Y4SiSbTe2 (space group #10), neutral Si_i, 32-atom supercell by r²SCAN => density of states within about 0.4 eV of the Fermi energy 0.317 states/eV per atom
TlSbO4 (100) (space group #65), film 10.3 angstroms in thickness by MS2 (remark: doubtful: it includes the strain energy of another functional's geometry) => γ_surf 1.74 J m-2
Sc5MoN6 (010) (space group #12), film 4.7 angstroms in thickness by HSE12s => density of states within about 0.2 eV of the Fermi energy 0.413 states/eV per atom
Y3CoNi2 (space group #123), neutral Co_Y (next to 8 Ni), pure-element reservoirs, 24-atom supercell by r²SCAN (remark: doubtful: it includes the strain energy of another functional's geometry) => energy of formation 1.62 eV
Ag2AlF5 (space group Immm), (010) surface, 14.0 Å film by SOGGA (remark: doubtful: it includes the strain energy of another functional's geometry) => γ_surf 0.50 J m-2
ordered Sn0.0625Ge0.125Si0.8125 (space group #8), neutral V_Si (site 3 of 9), pure-element reservoirs, 32-atom supercell by HSE06 (remark: doubtful: it includes the strain energy of another functional's geometry) => energy of formation 3.91 eV
Ba2SrIn2AsP3 (space group Cm) by PBEsol (remark: doubtful: the gap is so narrow that the bands may be crossed or inverted) => theoretical electronic band gap 0.11 eV
Ca4Ag16Bi3Sb (space group #215) by r2SCAN+SOC (remark: doubtful) => density of states within about 0.4 eV of the Fermi energy 0.332 states/eV per atom
SrAu3Ga (space group #129) by v2-sregTM => theoretical electronic band gap 0.00 eV
Sr2Pd (101) (space group #140), film 5.1 angstroms in thickness by TASK => work function φ 2.05 eV
Ti2Pd3In (space group #164), Zn_Pd (next to 1 In, 6 Pd and 7 Ti), 1 out of 18 by r²SCAN => substitutional energy 0.37 eV
La2YPt4Ga3 (space group C222), Pb substituting for Ga (8-fold site), 1 in 9 by PBEsol => a 6.069 angstrom, length of lattice vector b 6.087 angstrom, c lattice constant 11.22 angstrom, doped-site bond distance d_avg, averaged over the 8 nearest neighbours 3.015 angstrom, relative change in mean atomic volume 1.921 %
AgInSSe (space group #24), Ga_In, 1 out of 8 by HSE06 => a 5.952 angstrom, length of lattice vector b 6.082 angstrom, c lattice constant 11.52 angstrom, doped-site bond distance d_avg, averaged over the 4 nearest neighbours 2.370 angstrom, relative change in mean atomic volume -1.528 %
Ta2Pt9Al (space group #123) by OFR2 => density of states within about 0.4 eV of the Fermi energy 0.638 states/eV per atom
MnNi2 (space group I41/amd), (001) surface, 21.5 Å film by PBEsol => density of states within about 0.2 eV of the Fermi energy 0.955 states/eV per atom, degree of spin polarisation around E_F 34.42 %, maximum spin magnetic moment on a single atom 3.668 μ_B
SrLa2P2N6 (space group #2), neutral V_P, pure-element reservoirs, 33-atom supercell by r2SCAN+D4 => energy of formation 5.36 eV